CaSn3Te4 in Pm-3m | PET-OMAD-S (machine-learned potential) | volume 31.2 A^3/atom
TiMo4AlC2 in P-6m2 | MACE-MPA-0 (machine-learned potential) | volume 13.4 A^3/atom